First-principles data

Within GLLB-SC, GeAs4S7 (P-3m1) (in the GeSb4S7 lattice) is found to have a mean electron mass of 0.23 m_e.

RbInS2 (R-3m) was studied in TASK, where its mean electron mass equals 0.47 m_e.

NbLi3SeTe3 (R3m) was studied in HSE06, where its mean electron mass equals 1.35 m_e.

Mg3Hg2Se5 (I-4m2) (+1.5% biaxial strain in the (001) plane, other dimensions held) was studied in PBEsol, where its mean electron mass equals 0.09 m_e.